Simulation summary

SnPbSeTe (C2, #5) was studied in r2SCAN+rVV10+SOC, where its Pb$_2$SeTe–Sn$_2$SeTe mixing energy (Pmm2 endmembers as reference) equals -2.155 meV/atom.